formula & case & functional & remark & result \\
\hline
amorphous In-Ga-Zn oxide (In:Ga:Zn = 5:1:6) & Zn atom (bonded to 6 O; to 5 O without the defect; 3.54 Å from the defect) at an O vacancy (charge 0; the missing O was bonded to 2 In, 1 Ga and 1 Zn; nearest metals Ga at 1.6 Å, In at 1.8 Å, Zn at 2.3 Å, In at 2.7 Å and In at 3.5 Å) & LAK on r²SCAN geometries & such values missed their lab check; a learned potential made the glass & quadrupole coupling C_Q of ⁶⁷Zn -22.8 MHz \\
reduced-density amorphous InGaZnO$_4$ (ρ = 5.24 g cm⁻³) & Zn atom (neighbours O at 1.94, 1.96, 1.99 and 2.12 Å; nearest metal Zn at 3.07 Å; 2.71 Å from the defect) at interstitial H (charge +1; as a hydroxyl; nearest metals In at 2.6 Å, Zn at 2.7 Å, Zn at 2.7 Å, Zn at 2.7 Å and Ga at 3.3 Å) & HSE06 on r²SCAN geometries & such values missed their lab check; a learned potential made the glass & quadrupole coupling C_Q of ⁶⁷Zn 13.3 MHz; field-gradient asymmetry η 0.71 \\
amorphous indium zinc oxide with an atomic In:Zn ratio of 1:1 & Zn atom (bonded to 4 O; 2.31 Å from the defect) at interstitial H (charge +1; as a hydroxyl; nearest metals Zn at 2.2 Å, Zn at 2.3 Å, In at 2.4 Å, Zn at 2.8 Å and In at 2.9 Å) & LAK on r²SCAN geometries & such values missed their lab check; a learned potential made the glass & quadrupole coupling C_Q of ⁶⁷Zn 22.3 MHz \\
amorphous indium zinc oxide with an atomic In:Zn ratio of 1:5 & Zn atom (neighbours O at 1.88, 1.88 and 1.94 Å; nearest metal Zn at 2.78 Å; 2.52 Å from the defect) at an O vacancy (charge +2; the missing O was bonded to 4 Zn; nearest metals Zn at 2.1 Å, Zn at 2.5 Å, Zn at 2.6 Å, Zn at 2.7 Å and Zn at 3.7 Å) & r²SCAN & such values missed their lab check; a learned potential made the glass; includes a lasting rearrangement of the glass & quadrupole coupling C_Q of ⁶⁷Zn 42.9 MHz; field-gradient asymmetry η 0.38 \\
amorphous In-Zn oxide (In:Zn = 1:3) & Zn atom (bonded to 4 O; 2.73 Å from the defect) at interstitial H (charge +1; as a hydroxyl; nearest metals Zn at 2.3 Å, Zn at 2.3 Å, Zn at 2.5 Å, Zn at 2.5 Å and In at 2.6 Å) & HSE06 on r²SCAN geometries & such values missed their lab check; a learned potential made the glass; the sign means little, as η is near 1 & quadrupole coupling C_Q of ⁶⁷Zn -11.2 MHz \\
a-InGaZnO (In:Ga:Zn = 1:3:6) & Zn atom (bonded to 4 O; 2.18 Å from the defect) at an O vacancy holding one H (charge +1; as H on metal; the missing O was bonded to 2 In, 1 Ga and 1 Zn; nearest metals In at 1.8 Å, Zn at 2.2 Å, Ga at 2.2 Å, In at 2.5 Å and Zn at 3.4 Å) & r²SCAN & such values missed their lab check; a learned potential made the glass; includes a lasting rearrangement of the glass & quadrupole coupling C_Q of ⁶⁷Zn 25.0 MHz; field-gradient asymmetry η 0.59 \\
amorphous In-Ga-Zn oxide (In:Ga:Zn = 2:1:2) & Zn atom (bonded to 4 O at 1.95 to 2.03 Å), defect-free, quenched sample 4 & LAK on r²SCAN geometries & such values missed their lab check; a learned potential made the glass & quadrupole coupling C_Q of ⁶⁷Zn -17.9 MHz \\
amorphous gallium zinc oxide with an atomic Ga:Zn ratio of 1:5 & Zn atom (neighbours O at 1.92, 1.95, 1.95 and 2.18 Å; nearest metal Zn at 2.84 Å; 3.42 Å from the defect) at an O vacancy (charge +2; the missing O was bonded to 4 Zn; nearest metals Zn at 2.3 Å, Zn at 2.7 Å, Zn at 2.8 Å, Zn at 3.4 Å and Zn at 3.7 Å) & HSE06 on r²SCAN geometries & such values missed their lab check; a learned potential made the glass & quadrupole coupling C_Q of ⁶⁷Zn 29.0 MHz; field-gradient asymmetry η 0.09 \\
amorphous indium zinc oxide with an atomic In:Zn ratio of 1:2 & Zn atom (bonded to 4 O; 3.32 Å from the defect) at an O vacancy holding one H (charge -1; as H on metal; the missing O was bonded to 1 In and 2 Zn; nearest metals Zn at 1.8 Å, Zn at 2.0 Å, In at 2.2 Å, In at 3.2 Å and Zn at 3.3 Å) & r²SCAN & such values missed their lab check; a learned potential made the glass; it may ionize in a larger cell; metals trap two of the electrons, and in HSE06 such forms are almost never as stable as charge +1 & quadrupole coupling C_Q of ⁶⁷Zn 25.8 MHz; field-gradient asymmetry η 0.61 \\
a-InGaZnO (In:Ga:Zn = 1:1:4) & Zn atom (bonded to 4 O; 3.77 Å from the defect) at an O vacancy holding one H (charge +1; as H on metal; the missing O was bonded to 4 Zn; nearest metals Zn at 1.9 Å, Zn at 2.1 Å, Zn at 2.4 Å, Zn at 2.8 Å and Zn at 2.9 Å) & r²SCAN & such values missed their lab check; a learned potential made the glass & quadrupole coupling C_Q of ⁶⁷Zn 21.4 MHz; field-gradient asymmetry η 0.83 \\
amorphous gallium zinc oxide with an atomic Ga:Zn ratio of 1:1 & Zn atom (bonded to 4 O; 2.94 Å from the defect) at interstitial H (charge +1; as a hydroxyl; nearest metals Zn at 2.4 Å, Zn at 2.4 Å, Zn at 2.5 Å, Ga at 2.6 Å and Ga at 2.7 Å) & HSE06 on r²SCAN geometries & such values missed their lab check; a learned potential made the glass; includes a lasting rearrangement of the glass & quadrupole coupling C_Q of ⁶⁷Zn 20.9 MHz \\
a-InGaZnO (In:Ga:Zn = 4:1:1) & Zn atom (bonded to 4 O; 2.48 Å from the defect) at interstitial H (charge -1; as a hydroxyl; nearest metals In at 2.4 Å, Zn at 2.5 Å, In at 2.5 Å, In at 2.8 Å and In at 2.9 Å) & HSE06 on r²SCAN geometries & such values missed their lab check; a learned potential made the glass; metals trap two of the electrons, and in HSE06 such forms are almost never as stable as charge +1; includes a lasting rearrangement of the glass & quadrupole coupling C_Q of ⁶⁷Zn 32.7 MHz \\
amorphous In-Ga-Zn oxide (In:Ga:Zn = 1:2:1) & Zn atom (bonded to 4 O; 2.35 Å from the defect) at interstitial H (charge -1; as a hydroxyl; nearest metals Zn at 2.3 Å, Zn at 2.4 Å, Ga at 2.5 Å, In at 2.7 Å and In at 3.0 Å) & LAK on r²SCAN geometries & such values missed their lab check; a learned potential made the glass; metals trap two of the electrons, and in HSE06 such forms are almost never as stable as charge +1 & quadrupole coupling C_Q of ⁶⁷Zn 22.8 MHz \\
amorphous gallium zinc oxide with an atomic Ga:Zn ratio of 1:2 & Zn atom (bonded to 4 O at 1.94 to 2.02 Å) (the highest in coupling of 3 such), non-defective cell, melt-quench realization 2 & HSE06 on r²SCAN geometries & such values missed their lab check; a learned potential made the glass & quadrupole coupling C_Q of ⁶⁷Zn 20.5 MHz \\
a-InGaZnO (In:Ga:Zn = 2:1:1) & Zn atom (bonded to 4 O; 3.96 Å from the defect) at interstitial H (charge +1; as a hydroxyl; nearest metals Zn at 2.3 Å, Ga at 2.4 Å, Zn at 2.9 Å, Zn at 3.0 Å and In at 3.0 Å) & LAK on r²SCAN geometries & such values missed their lab check; a learned potential made the glass; the structure isn't a minimum in HSE06 & quadrupole coupling C_Q of ⁶⁷Zn 17.5 MHz \\
amorphous In-Ga-Zn oxide (In:Ga:Zn = 2:1:3) & Zn atom (bonded to 4 O at 1.94 to 1.99 Å), defect-free, quenched sample 2 & r²SCAN with semicore states & such values missed their lab check; a learned potential made the glass & quadrupole coupling C_Q of ⁶⁷Zn 14.0 MHz \\
a-InGaZnO (In:Ga:Zn = 4:2:3) & Zn atom (bonded to 4 O; to 3 O without the defect; 2.46 Å from the defect) at interstitial H (charge -1; as a hydroxyl; nearest metals Ga at 2.4 Å, Zn at 2.5 Å, Ga at 2.8 Å, Ga at 2.9 Å and In at 3.0 Å) & r²SCAN & such values missed their lab check; a learned potential made the glass; it may ionize in a larger cell; metals trap two of the electrons, and in HSE06 such forms are almost never as stable as charge +1; includes a lasting rearrangement of the glass & quadrupole coupling C_Q of ⁶⁷Zn -27.2 MHz; field-gradient asymmetry η 0.24 \\
a-InGaZnO (In:Ga:Zn = 1:3:2) & Zn atom (bonded to 4 O; 3.32 Å from the defect) at interstitial H (charge -1; as H on metal; nearest metals Zn at 1.7 Å, In at 1.8 Å, Ga at 2.8 Å, In at 3.2 Å and Zn at 3.2 Å) & HSE06 on r²SCAN geometries & such values missed their lab check; a learned potential made the glass; the structure isn't a minimum in HSE06; usually not the lowest form at this charge; the sign means little, as η is near 1 & quadrupole coupling C_Q of ⁶⁷Zn 24.4 MHz \\
amorphous In-Ga-Zn oxide (In:Ga:Zn = 5:1:3) & Zn atom (bonded to 4 O; 3.45 Å from the defect) at interstitial H (charge -1; as H on metal; nearest metals Zn at 1.7 Å, In at 1.7 Å, Zn at 2.5 Å, In at 3.1 Å and In at 3.3 Å) & LAK on r²SCAN geometries & such values missed their lab check; a learned potential made the glass; usually not the lowest form at this charge; the sign means little, as η is near 1 & quadrupole coupling C_Q of ⁶⁷Zn -10.7 MHz \\
amorphous In-Ga-Zn oxide (In:Ga:Zn = 1:1:2) & Zn atom (bonded to 5 O at 1.98 to 2.29 Å), defect-free, quenched sample 1 & r²SCAN & such values missed their lab check; a learned potential made the glass; the sign means little, as η is near 1 & quadrupole coupling C_Q of ⁶⁷Zn -18.2 MHz; field-gradient asymmetry η 0.98 \\